Relaxed structures from a DFT study of SiHI2 adsorbed on Si-terminated CoSi2(111) precovered with 3.4 (EtCp) per nm²

They can include metastable forms and reference structures, such as a clean host or a free molecule. Learned potentials proposed many of the starting structures, and made any amorphous part.

A slab (C35Co48H46I2Si97), relaxed in rev-vdW-DF2 with the first 72 atoms held:
228
Lattice="13.1029 0 0 -6.5515 11.3475 0 0 0 30" pbc="T T F"
Si 4.368 0 6
Si 10.919 0 6
Si 1.092 1.891 6
Si 7.643 1.891 6
Si -2.184 3.783 6
Si 4.368 3.783 6
Si 1.092 5.674 6
Si 7.643 5.674 6
Si -2.184 7.565 6
Si 4.368 7.565 6
Si -5.46 9.456 6
Si 1.092 9.456 6
Co 2.184 0 6.772
Co 8.735 0 6.772
Co -1.092 1.891 6.772
Co 5.46 1.891 6.772
Co 2.184 3.783 6.772
Co 8.735 3.783 6.772
Co -1.092 5.674 6.772
Co 5.459 5.674 6.772
Co -4.368 7.565 6.772
Co 2.184 7.565 6.772
Co -1.092 9.456 6.772
Co 5.459 9.456 6.772
Si 0 0 7.544
Si 6.551 0 7.544
Si 3.276 1.891 7.544
Si 9.827 1.891 7.544
Si 0 3.783 7.544
Si 6.551 3.783 7.544
Si -3.276 5.674 7.544
Si 3.276 5.674 7.544
Si 0 7.565 7.544
Si 6.551 7.565 7.544
Si -3.276 9.456 7.544
Si 3.276 9.456 7.544
Si 2.184 0 9.088
Si 8.735 0 9.088
Si -1.092 1.891 9.088
Si 5.46 1.891 9.088
Si 2.184 3.783 9.088
Si 8.735 3.783 9.088
Si -1.092 5.674 9.088
Si 5.459 5.674 9.088
Si -4.368 7.565 9.088
Si 2.184 7.565 9.088
Si -1.092 9.456 9.088
Si 5.459 9.456 9.088
Co 0 0 9.861
Co 6.551 0 9.861
Co 3.276 1.891 9.861
Co 9.827 1.891 9.861
Co 0 3.783 9.861
Co 6.551 3.783 9.861
Co -3.276 5.674 9.861
Co 3.276 5.674 9.861
Co 0 7.565 9.861
Co 6.551 7.565 9.861
Co -3.276 9.456 9.861
Co 3.276 9.456 9.861
Si 4.368 0 10.633
Si 10.919 0 10.633
Si 1.092 1.891 10.633
Si 7.643 1.891 10.633
Si -2.184 3.783 10.633
Si 4.368 3.783 10.633
Si 1.092 5.674 10.633
Si 7.643 5.674 10.633
Si -2.184 7.565 10.633
Si 4.368 7.565 10.633
Si -5.46 9.456 10.633
Si 1.092 9.456 10.633
Si 0.018 0.019 12.177
Si 3.271 1.897 12.174
Si 9.842 1.876 12.179
Si 0.02 3.781 12.178
Si 6.556 3.781 12.17
Si 3.288 5.706 12.172
Si 9.831 5.655 12.172
Si -0.01 7.553 12.159
Si 6.547 7.591 12.19
Si -3.321 9.453 12.178
Si 3.279 9.475 12.163
Si -0.008 11.337 12.169
Co -2.162 3.769 12.947
Co 4.359 3.799 12.933
Co 1.109 5.686 12.933
Co 7.648 5.675 12.927
Co -2.198 7.555 12.93
Co 1.104 9.424 12.937
Co 1.108 1.888 12.984
Co 7.641 1.891 12.952
Co 4.357 7.62 12.979
Co 7.606 9.494 13.034
Co -2.222 11.344 12.958
Co 4.407 11.326 12.959
Si 8.743 0.009 13.644
Si 5.456 1.888 13.632
Si -1.109 9.448 13.596
Si -1.079 1.894 13.722
Si 2.194 3.784 13.721
Si 8.744 3.775 13.686
Si -1.095 5.669 13.692
Si 5.469 5.689 13.655
Si 8.72 7.565 13.683
Si 2.177 0.007 13.807
Si 2.185 7.568 13.759
Si 5.459 9.474 13.825
Si 4.45 3.79 15.233
Si 1.098 5.667 15.173
Si -2.294 7.556 15.227
Si 4.364 7.592 15.25
Si 1.102 9.492 15.202
Si 4.341 0.018 15.277
Si 10.95 0.002 15.264
Si 1.139 1.935 15.302
Si 7.676 1.889 15.342
Si -2.154 3.798 15.276
Si 7.688 5.622 15.259
Si -5.481 9.495 15.358
Co -1.088 9.463 15.843
Co 5.465 1.905 15.885
Co 5.486 5.702 15.928
Co 2.235 11.332 15.909
Co -1.078 1.881 16.026
Co 8.78 3.763 15.97
Co -1.062 5.713 16.009
Co 8.66 7.571 15.995
Co 2.214 3.856 16.058
Co 2.164 0.005 16.212
Co 2.184 7.57 16.256
Si -0.069 7.622 16.427
Co 5.405 9.413 16.421
Si 3.377 5.651 16.536
Si 3.331 1.953 16.642
Si 6.56 7.496 16.641
Si 6.539 0.021 16.663
Si 13.029 0.038 16.728
Si -0.034 3.738 16.707
Si -3.25 5.648 16.714
Si -3.178 9.395 16.735
Si 3.205 9.52 16.663
Si 6.583 3.822 16.841
Si 9.831 1.927 16.872
C -0.129 6.191 17.929
C 2.345 10.934 17.936
C 1.984 4.889 17.995
C 1.079 7.182 18.03
H -4.39 11.343 17.952
C 2.334 6.406 18.07
C 8.539 7.613 18.076
C 2.82 0.936 18.238
C 0.46 4.796 18.247
C 0.871 10.993 18.392
C 9.593 0.82 18.536
C 9.284 6.337 18.473
C -3.661 8.777 18.533
H 2.744 10.063 18.543
H 4.066 3.353 18.56
H -0.924 6.481 18.621
H -1.74 11.25 18.576
H 2.531 4.315 18.743
H 7.594 7.646 18.665
Si 5.271 9.001 18.665
H 0.481 9.998 18.669
C 6.294 3.586 18.793
H 8.597 5.555 18.811
H 3.052 6.72 18.837
H 1.007 7.989 18.77
H 10.633 0.622 18.855
H 6.559 2.517 18.875
C 4.015 0.51 18.997
H 1.024 2.074 19
H -4.215 9.607 18.998
C 4.873 3.864 19.076
C 2.019 1.699 19.224
H 5.692 7.665 19.21
H -1.993 4.13 19.35
H -1.067 2.632 19.498
C -2.84 6.797 19.476
C -2.711 8.147 19.496
C 7.491 0.565 19.552
C 8.692 1.181 19.671
C 0.144 4.432 19.704
C 7.005 4.426 19.79
H -1.13 9.538 19.802
C -1.156 3.659 19.89
H 8.068 4.353 19.989
H 0.978 3.851 20.112
C 4.771 4.798 20.062
H -2.306 6.122 20.145
I 6.605 10.61 20.125
H 6.678 0.665 20.27
C 3.933 1.014 20.258
H 0.124 5.367 20.296
C 2.683 1.733 20.422
C -1.827 8.933 20.411
H 9.432 3.004 20.502
C 6.104 5.142 20.532
H 3.851 5.216 20.476
I 3.299 8.849 20.578
C 9.159 1.989 20.837
H -0.326 7.428 20.932
H -2.451 9.681 20.933
H 4.682 0.901 21.042
H -1.428 3.593 20.954
H 10.113 1.542 21.178
H 8.323 6.829 21.19
C -1.032 8.115 21.425
H 5.831 7.01 21.517
C 2.233 2.324 21.727
H 7.234 2.541 21.709
H 1.159 2.563 21.674
C 6.35 6.051 21.698
H 2.761 3.28 21.903
C 8.181 2.063 22.006
C 7.817 6.314 22.021
H -1.696 7.516 22.067
H -0.439 8.777 22.072
H 8.362 5.377 22.217
H 7.957 1.056 22.391
H 5.842 5.621 22.582
H 1.97 0.426 22.777
H 8.607 2.652 22.831
C 2.476 1.393 22.922
H 7.912 6.95 22.913
H 3.547 1.194 23.07
H 2.092 1.844 23.848

A slab (C35Co48H46I2Si97), relaxed in rev-vdW-DF2 with the first 72 atoms held:
228
Lattice="13.1029 0 0 -6.5515 11.3475 0 0 0 30" pbc="T T F"
Si 4.368 0 6
Si 10.919 0 6
Si 1.092 1.891 6
Si 7.643 1.891 6
Si -2.184 3.783 6
Si 4.368 3.783 6
Si 1.092 5.674 6
Si 7.643 5.674 6
Si -2.184 7.565 6
Si 4.368 7.565 6
Si -5.46 9.456 6
Si 1.092 9.456 6
Co 2.184 0 6.772
Co 8.735 0 6.772
Co -1.092 1.891 6.772
Co 5.46 1.891 6.772
Co 2.184 3.783 6.772
Co 8.735 3.783 6.772
Co -1.092 5.674 6.772
Co 5.459 5.674 6.772
Co -4.368 7.565 6.772
Co 2.184 7.565 6.772
Co -1.092 9.456 6.772
Co 5.459 9.456 6.772
Si 0 0 7.544
Si 6.551 0 7.544
Si 3.276 1.891 7.544
Si 9.827 1.891 7.544
Si 0 3.783 7.544
Si 6.551 3.783 7.544
Si -3.276 5.674 7.544
Si 3.276 5.674 7.544
Si 0 7.565 7.544
Si 6.551 7.565 7.544
Si -3.276 9.456 7.544
Si 3.276 9.456 7.544
Si 2.184 0 9.088
Si 8.735 0 9.088
Si -1.092 1.891 9.088
Si 5.46 1.891 9.088
Si 2.184 3.783 9.088
Si 8.735 3.783 9.088
Si -1.092 5.674 9.088
Si 5.459 5.674 9.088
Si -4.368 7.565 9.088
Si 2.184 7.565 9.088
Si -1.092 9.456 9.088
Si 5.459 9.456 9.088
Co 0 0 9.861
Co 6.551 0 9.861
Co 3.276 1.891 9.861
Co 9.827 1.891 9.861
Co 0 3.783 9.861
Co 6.551 3.783 9.861
Co -3.276 5.674 9.861
Co 3.276 5.674 9.861
Co 0 7.565 9.861
Co 6.551 7.565 9.861
Co -3.276 9.456 9.861
Co 3.276 9.456 9.861
Si 4.368 0 10.633
Si 10.919 0 10.633
Si 1.092 1.891 10.633
Si 7.643 1.891 10.633
Si -2.184 3.783 10.633
Si 4.368 3.783 10.633
Si 1.092 5.674 10.633
Si 7.643 5.674 10.633
Si -2.184 7.565 10.633
Si 4.368 7.565 10.633
Si -5.46 9.456 10.633
Si 1.092 9.456 10.633
Si 6.548 0.02 12.176
Si 3.288 1.895 12.173
Si 9.826 1.886 12.184
Si -0.014 3.791 12.181
Si 6.546 3.766 12.173
Si 3.291 5.687 12.167
Si 9.817 5.668 12.17
Si 6.56 7.547 12.184
Si -0.004 7.578 12.18
Si -3.288 9.464 12.171
Si 3.274 9.464 12.175
Si -6.536 11.341 12.172
Co 1.096 1.892 12.909
Co 1.102 5.69 12.932
Co -2.194 7.567 12.945
Co 1.087 9.465 12.937
Co 4.394 11.334 12.929
Co 4.367 0.001 12.975
Co 7.65 1.902 12.978
Co 4.372 3.787 12.957
Co 10.893 3.788 12.989
Co 7.646 5.636 12.963
Co 4.379 7.596 12.958
Co 7.629 9.451 12.96
Si -1.085 5.686 13.645
Si 8.729 7.551 13.647
Si 8.748 0.005 13.671
Si -1.082 1.887 13.656
Si 5.455 1.901 13.711
Si 2.186 3.784 13.664
Si 5.45 5.672 13.666
Si 2.186 7.579 13.683
Si -1.094 9.461 13.671
Si -4.368 11.346 13.683
Si 8.712 3.775 13.799
Si 5.475 9.464 13.774
Si 1.115 1.863 15.191
Si 1.139 5.706 15.234
Si 4.415 11.325 15.222
Si 4.38 0.007 15.342
Si 7.624 1.904 15.323
Si 4.3 3.781 15.305
Si 10.83 3.801 15.292
Si 7.592 5.607 15.278
Si -2.194 7.615 15.268
Si 4.359 7.648 15.263
Si -5.451 9.459 15.288
Si 1.092 9.503 15.252
Co 8.791 0.022 15.938
Co 12.002 1.898 15.935
Co 2.12 3.766 15.949
Co -1.066 5.675 15.908
Co 5.367 5.734 15.923
Co 8.708 7.521 15.9
Co -1.072 9.475 15.946
Co 5.451 1.895 15.985
Co 2.208 7.59 15.983
Co -4.368 11.335 15.969
Co 8.665 3.8 16.243
Co 5.469 9.502 16.243
Si -0.029 3.774 16.509
Si 6.556 7.522 16.547
Si 9.855 1.87 16.637
Si 0.015 7.559 16.566
Si 0.043 0.09 16.663
Si -3.207 5.753 16.682
Si 3.223 9.5 16.651
Si 6.617 0.046 16.799
Si 3.288 1.872 16.793
Si 6.343 3.834 16.814
Si -3.249 9.466 16.776
Si 3.216 5.654 16.869
C 1.502 3.719 17.956
C 8.778 4.448 18.163
C 9.258 3.058 18.332
C 2.275 2.47 18.433
H 0.518 3.655 18.501
H 4.758 3.959 18.538
H 7.8 4.797 18.479
H -4.205 8.178 18.459
Si 5.533 9.383 18.47
H 0.339 9.844 18.527
H 1.625 1.594 18.594
C 2.241 4.921 18.563
C 9.862 5.362 18.625
H 8.54 2.318 18.714
C 5.83 4.179 18.689
C -3.437 8.961 18.672
C 0.257 10.945 18.695
H 1.596 5.792 18.767
H 5.648 6.439 18.923
H -1.584 7.658 18.944
C 10.551 3.192 19.027
C -2.225 4.502 19.23
H -3.535 6.266 19.168
H 6.596 8.609 19.201
H 2.458 11.308 19.2
C 6.026 5.508 19.332
H -1.949 11.08 19.262
H 11.128 2.335 19.364
H -0.345 5.495 19.432
C -2.29 8.349 19.402
C 7.972 0.031 19.522
H 6.397 2.165 19.526
H -4.895 10.521 19.485
I 3.463 8.346 19.602
C -0.915 11.208 19.57
C 2.915 2.958 19.667
C 6.403 3.236 19.673
C -4.041 9.88 19.677
C 2.852 4.313 19.791
I 12.209 0.058 20.079
C -1.118 5.036 20.078
H 3.362 2.284 20.4
H -0.01 3.186 20.515
C 6.628 5.349 20.551
H 0.152 7.368 20.573
C 6.873 3.928 20.748
H -1.535 5.877 20.657
C -2.281 8.793 20.694
C 6.077 0.293 20.781
C 7.536 0.391 20.765
H 4.03 5.774 20.817
H 0.549 9.069 20.887
C -3.389 9.727 20.858
C -0.496 4.024 21.038
C 3.196 5.087 21.025
H 6.66 7.401 21.148
H 9.061 6.664 21.245
H 2.335 5.744 21.255
C 0.11 8.164 21.329
H 5.45 0.571 21.632
H 9.347 1.176 21.581
H 7.36 3.498 21.623
C 6.917 6.414 21.566
H -1.267 3.599 21.7
H 0.268 4.505 21.665
C -1.323 8.434 21.793
H -3.628 10.241 21.791
C 8.385 0.774 21.94
H 4.429 3.62 22.064
C 8.367 6.421 22.063
C 3.532 4.231 22.245
H 0.746 7.857 22.174
H -1.714 7.555 22.342
H 6.245 6.26 22.433
H 2.641 10.141 22.367
H 7.89 1.582 22.507
H 2.702 3.554 22.504
H 8.657 5.443 22.476
H -1.315 9.256 22.531
H 8.506 7.177 22.85
C 2.095 10.941 22.888
H 3.732 4.871 23.116
H 1.15 10.518 23.262
H 2.693 11.26 23.754

A slab (C35Co48H46I2Si97), relaxed in rev-vdW-DF2 with the first 72 atoms held:
228
Lattice="13.1029 0 0 -6.5515 11.3475 0 0 0 30" pbc="T T F"
Si 4.368 0 6
Si 10.919 0 6
Si 1.092 1.891 6
Si 7.643 1.891 6
Si -2.184 3.783 6
Si 4.368 3.783 6
Si 1.092 5.674 6
Si 7.643 5.674 6
Si -2.184 7.565 6
Si 4.368 7.565 6
Si -5.46 9.456 6
Si 1.092 9.456 6
Co 2.184 0 6.772
Co 8.735 0 6.772
Co -1.092 1.891 6.772
Co 5.46 1.891 6.772
Co 2.184 3.783 6.772
Co 8.735 3.783 6.772
Co -1.092 5.674 6.772
Co 5.459 5.674 6.772
Co -4.368 7.565 6.772
Co 2.184 7.565 6.772
Co -1.092 9.456 6.772
Co 5.459 9.456 6.772
Si 0 0 7.544
Si 6.551 0 7.544
Si 3.276 1.891 7.544
Si 9.827 1.891 7.544
Si 0 3.783 7.544
Si 6.551 3.783 7.544
Si -3.276 5.674 7.544
Si 3.276 5.674 7.544
Si 0 7.565 7.544
Si 6.551 7.565 7.544
Si -3.276 9.456 7.544
Si 3.276 9.456 7.544
Si 2.184 0 9.088
Si 8.735 0 9.088
Si -1.092 1.891 9.088
Si 5.46 1.891 9.088
Si 2.184 3.783 9.088
Si 8.735 3.783 9.088
Si -1.092 5.674 9.088
Si 5.459 5.674 9.088
Si -4.368 7.565 9.088
Si 2.184 7.565 9.088
Si -1.092 9.456 9.088
Si 5.459 9.456 9.088
Co 0 0 9.861
Co 6.551 0 9.861
Co 3.276 1.891 9.861
Co 9.827 1.891 9.861
Co 0 3.783 9.861
Co 6.551 3.783 9.861
Co -3.276 5.674 9.861
Co 3.276 5.674 9.861
Co 0 7.565 9.861
Co 6.551 7.565 9.861
Co -3.276 9.456 9.861
Co 3.276 9.456 9.861
Si 4.368 0 10.633
Si 10.919 0 10.633
Si 1.092 1.891 10.633
Si 7.643 1.891 10.633
Si -2.184 3.783 10.633
Si 4.368 3.783 10.633
Si 1.092 5.674 10.633
Si 7.643 5.674 10.633
Si -2.184 7.565 10.633
Si 4.368 7.565 10.633
Si -5.46 9.456 10.633
Si 1.092 9.456 10.633
Si 6.548 0.013 12.177
Si 3.269 1.889 12.164
Si 9.835 1.897 12.167
Si -0.001 3.777 12.166
Si 6.568 3.791 12.185
Si 3.285 5.678 12.169
Si 9.825 5.671 12.174
Si -0.014 7.562 12.176
Si 6.553 7.567 12.178
Si 3.287 9.45 12.167
Si -3.291 9.453 12.171
Si 6.554 11.339 12.192
Co 4.358 0.011 12.948
Co 7.657 1.898 12.948
Co 4.386 3.776 12.932
Co 1.096 5.677 12.938
Co 1.093 9.458 12.915
Co 1.09 1.885 12.968
Co 10.92 3.775 12.983
Co 7.648 5.679 12.959
Co -2.202 7.566 12.983
Co 4.373 7.567 12.968
Co 7.643 9.452 12.968
Co 4.367 11.346 12.957
Si 2.19 3.782 13.632
Si -1.082 5.671 13.639
Si -1.095 9.466 13.623
Si 8.734 0.001 13.652
Si 5.472 1.89 13.683
Si 12.012 1.886 13.681
Si 8.738 3.794 13.698
Si 5.458 5.682 13.685
Si 2.188 7.571 13.687
Si 5.458 9.453 13.7
Si -4.374 11.335 13.698
Si 8.711 7.566 13.751
Si 4.41 3.766 15.24
Si 1.108 9.48 15.194
Si 4.352 0.031 15.261
Si 10.898 0.035 15.288
Si 1.097 1.913 15.305
Si 7.684 1.924 15.271
Si -2.156 3.794 15.336
Si 1.143 5.656 15.251
Si 7.614 5.712 15.291
Si -2.305 7.561 15.301
Si 4.331 7.578 15.316
Si 7.628 9.418 15.316
Co 2.248 3.794 15.887
Co -1.038 5.699 15.891
Co -1.099 9.453 15.88
Co 2.175 11.34 15.924
Co -1.099 1.903 15.955
Co 5.496 1.895 15.977
Co 8.745 3.841 15.98
Co 5.426 5.668 15.962
Co 2.144 7.595 15.989
Co 5.42 9.49 15.977
Co -4.373 11.322 15.985
Co 8.639 7.542 16.15
Si -0.037 7.6 16.487
Si -0.024 11.32 16.546
Si 6.552 3.8 16.614
Si 6.544 11.34 16.585
Si 3.278 1.918 16.652
Si 0.075 3.82 16.728
Si -3.179 5.657 16.731
Si -3.218 9.488 16.746
Si 9.809 1.938 16.756
Si 3.271 5.662 16.762
Si 6.431 7.585 16.829
Si 3.248 9.486 16.805
C 1.464 7.727 17.947
C -4.106 7.466 18.187
H 8.57 0.764 18.4
C 2.252 6.499 18.373
H 0.198 2.254 18.491
H 1.613 5.617 18.546
H 0.486 7.668 18.495
H 4.847 7.68 18.533
C 2.222 8.923 18.529
C 9.439 1.424 18.627
C 0.151 3.357 18.628
C -3.195 6.295 18.558
C -3.359 8.739 18.565
H 8.044 7.382 18.701
C 5.93 7.538 18.711
H 4.553 11.209 18.732
H -2.009 11.288 18.657
Si 3.726 1.178 18.819
H 1.614 9.812 18.752
H 11.018 3.576 19.012
H 5.87 5.285 19.046
H -3.962 9.458 19.143
C 10.548 0.647 19.242
H 9.436 5.526 19.194
C -2.001 6.932 19.155
C -2.113 8.285 19.234
H 2.315 3.649 19.305
H -0.547 9.75 19.285
C -1.073 3.725 19.38
C 6.144 6.26 19.442
C 1.257 3.796 19.521
H 6.412 9.645 19.453
H 8.201 3.079 19.586
H -1.189 6.349 19.585
C 2.968 6.965 19.566
C 9.024 2.376 19.699
C 2.911 8.322 19.701
C 6.413 8.576 19.667
C -1.198 9.198 19.993
H 3.487 6.289 20.246
I 5.148 2.647 20.288
I 1.872 0.494 20.392
C 10.727 1.081 20.516
H -1.814 9.98 20.469
C -0.713 4.277 20.57
H 0.336 7.759 20.649
H 4.326 9.632 20.616
C 0.739 4.306 20.677
C 6.647 6.536 20.675
C 9.759 2.125 20.823
C 6.812 7.975 20.829
C 3.386 9.12 20.873
C -0.353 8.509 21.067
H 2.66 9.934 21.051
H 11.475 0.714 21.222
H -1.396 4.66 21.331
H 9.138 4.766 21.549
H 6.878 5.805 21.451
H -3.671 8.707 21.513
H 0.257 9.249 21.606
H 2.574 4.708 21.689
H -1 7.999 21.798
C 1.492 4.753 21.892
H 7.737 3.751 21.952
H 4.349 7.525 22.012
H 7.172 9.697 22.048
H 1.252 5.81 22.111
C 3.585 8.304 22.149
C 7.331 8.608 22.084
C 9.649 2.746 22.182
C 8.772 3.99 22.24
C -4.287 8.307 22.33
H -4.106 7.223 22.384
H 10.667 2.977 22.544
H 2.649 7.814 22.458
H 9.262 1.984 22.885
H 1.431 2.845 22.944
H 6.742 8.235 22.942
H 3.916 8.956 22.972
C 1.167 3.897 23.124
H 8.749 4.416 23.254
H -3.942 8.759 23.273
H 0.094 3.938 23.367
H 1.725 4.247 24.004

A slab (C35Co48H46I2Si97), relaxed in rev-vdW-DF2 with the first 72 atoms held:
228
Lattice="13.1029 0 0 -6.5515 11.3475 0 0 0 30" pbc="T T F"
Si 4.368 0 6
Si 10.919 0 6
Si 1.092 1.891 6
Si 7.643 1.891 6
Si -2.184 3.783 6
Si 4.368 3.783 6
Si 1.092 5.674 6
Si 7.643 5.674 6
Si -2.184 7.565 6
Si 4.368 7.565 6
Si -5.46 9.456 6
Si 1.092 9.456 6
Co 2.184 0 6.772
Co 8.735 0 6.772
Co -1.092 1.891 6.772
Co 5.46 1.891 6.772
Co 2.184 3.783 6.772
Co 8.735 3.783 6.772
Co -1.092 5.674 6.772
Co 5.459 5.674 6.772
Co -4.368 7.565 6.772
Co 2.184 7.565 6.772
Co -1.092 9.456 6.772
Co 5.459 9.456 6.772
Si 0 0 7.544
Si 6.551 0 7.544
Si 3.276 1.891 7.544
Si 9.827 1.891 7.544
Si 0 3.783 7.544
Si 6.551 3.783 7.544
Si -3.276 5.674 7.544
Si 3.276 5.674 7.544
Si 0 7.565 7.544
Si 6.551 7.565 7.544
Si -3.276 9.456 7.544
Si 3.276 9.456 7.544
Si 2.184 0 9.088
Si 8.735 0 9.088
Si -1.092 1.891 9.088
Si 5.46 1.891 9.088
Si 2.184 3.783 9.088
Si 8.735 3.783 9.088
Si -1.092 5.674 9.088
Si 5.459 5.674 9.088
Si -4.368 7.565 9.088
Si 2.184 7.565 9.088
Si -1.092 9.456 9.088
Si 5.459 9.456 9.088
Co 0 0 9.861
Co 6.551 0 9.861
Co 3.276 1.891 9.861
Co 9.827 1.891 9.861
Co 0 3.783 9.861
Co 6.551 3.783 9.861
Co -3.276 5.674 9.861
Co 3.276 5.674 9.861
Co 0 7.565 9.861
Co 6.551 7.565 9.861
Co -3.276 9.456 9.861
Co 3.276 9.456 9.861
Si 4.368 0 10.633
Si 10.919 0 10.633
Si 1.092 1.891 10.633
Si 7.643 1.891 10.633
Si -2.184 3.783 10.633
Si 4.368 3.783 10.633
Si 1.092 5.674 10.633
Si 7.643 5.674 10.633
Si -2.184 7.565 10.633
Si 4.368 7.565 10.633
Si -5.46 9.456 10.633
Si 1.092 9.456 10.633
Si 6.547 0.015 12.178
Si 3.267 1.892 12.164
Si 9.825 1.89 12.168
Si 0.004 3.778 12.161
Si 6.572 3.78 12.189
Si -3.277 5.684 12.172
Si 3.287 5.677 12.168
Si 0.002 7.59 12.182
Si 6.556 7.563 12.175
Si 3.282 9.447 12.168
Si -3.292 9.456 12.171
Si 6.543 11.333 12.189
Co 4.353 0.012 12.935
Co 4.385 3.776 12.934
Co 1.095 5.681 12.93
Co 1.088 1.883 12.961
Co 7.661 1.88 12.966
Co 10.915 3.776 12.951
Co 7.651 5.677 12.961
Co -2.191 7.579 12.982
Co 4.375 7.564 12.959
Co 7.639 9.448 12.962
Co 1.109 9.494 12.96
Co 4.344 11.341 12.958
Si 12.006 1.883 13.641
Si 2.188 3.783 13.636
Si -1.084 5.672 13.616
Si -1.09 9.479 13.64
Si 5.467 1.888 13.686
Si 8.741 3.791 13.688
Si 5.46 5.678 13.679
Si 2.192 7.575 13.675
Si 8.717 7.567 13.75
Si 5.452 9.451 13.694
Si -4.375 11.333 13.691
Si 8.742 0.014 13.781
Si 4.357 0.021 15.239
Si 4.399 3.762 15.249
Si 1.147 5.642 15.247
Si 10.886 0.02 15.267
Si 1.109 1.905 15.3
Si 7.685 1.914 15.274
Si -2.127 3.829 15.273
Si 7.633 5.715 15.298
Si -2.298 7.576 15.303
Si 4.333 7.56 15.306
Si 7.625 9.412 15.306
Si 1.149 9.522 15.259
Co -1.096 1.904 15.899
Co 2.233 3.78 15.896
Co -1.036 5.719 15.864
Co -1.071 9.456 15.899
Co 5.5 1.887 15.979
Co 8.77 3.834 15.97
Co 5.441 5.657 15.955
Co 2.141 7.578 15.955
Co 5.41 9.487 15.968
Co -4.36 11.308 15.976
Co 8.649 7.557 16.149
Co 8.745 0.02 16.2
Si -0.018 7.592 16.514
Si 6.552 11.337 16.541
Si 6.565 3.794 16.601
Si -0.075 11.323 16.606
Si 3.281 1.908 16.651
Si 9.869 1.98 16.663
Si 0.038 3.823 16.724
Si -3.167 5.659 16.725
Si 3.272 5.654 16.765
Si 6.433 7.586 16.825
Si 3.277 9.38 16.843
Si -3.193 9.489 16.758
H 8.655 0.057 17.948
C 1.529 7.624 17.955
C -4.095 7.494 18.184
C 9.37 0.94 18.25
C 2.292 6.378 18.4
H 0.04 2.227 18.47
C -3.203 6.305 18.548
H 0.547 7.58 18.505
H 4.846 7.605 18.534
H 4.775 11.152 18.533
C -0.061 3.325 18.621
H 1.624 5.517 18.568
C -3.329 8.751 18.577
C 2.301 8.807 18.56
H 8.054 7.428 18.701
C 5.936 7.516 18.705
H 4.526 0.018 18.788
Si 3.631 1.209 18.844
H 1.674 9.679 18.802
H 10.775 3.423 18.925
C 10.556 0.432 18.977
H 7.655 2.199 19.074
H 5.978 5.266 19.058
H 9.411 5.547 19.183
C -1.998 6.918 19.154
C -2.091 8.273 19.241
H -3.92 9.474 19.163
C 8.614 1.72 19.271
C -1.335 3.611 19.334
H -0.511 9.722 19.297
H 2.054 3.668 19.408
C 6.205 6.255 19.448
H 6.33 9.648 19.423
C 0.984 3.784 19.575
H -1.195 6.32 19.582
C 2.973 6.833 19.624
C 6.375 8.583 19.65
C 2.941 8.188 19.756
C -1.17 9.176 20.004
I 1.719 0.484 20.32
C 10.511 0.898 20.254
I 4.842 2.824 20.347
H 3.442 6.145 20.328
C 9.307 1.68 20.455
H -1.783 9.964 20.476
C -1.047 4.131 20.557
C 0.398 4.24 20.719
C 6.69 6.567 20.68
H 0.352 7.73 20.668
H 4.289 9.538 20.717
C 6.797 8.012 20.819
H 11.27 0.736 21.021
H 7.533 3.761 21.015
C 3.37 8.979 20.952
C -0.338 8.48 21.083
H 2.604 9.757 21.134
H 9.165 4.401 21.248
H -1.773 4.439 21.312
H 6.952 5.862 21.467
H -3.705 8.794 21.52
H 0.268 9.215 21.633
C 8.411 3.721 21.672
C 8.941 2.293 21.775
H 2.165 4.751 21.798
H -0.994 7.969 21.805
C 1.08 4.693 21.973
H 7.116 9.749 22.032
H 4.379 7.402 22.07
C 7.293 8.663 22.073
H 0.744 5.715 22.231
C 3.581 8.145 22.213
H 8.176 1.661 22.265
C -4.323 8.386 22.332
H 9.825 2.264 22.434
H -4.127 7.303 22.387
H 2.661 7.606 22.492
H 8.116 4.107 22.66
H 1.167 2.743 22.942
H 6.704 8.284 22.928
H 3.868 8.788 23.057
C 0.801 3.757 23.158
H -3.993 8.841 23.278
H -0.278 3.689 23.366
H 1.298 4.117 24.07
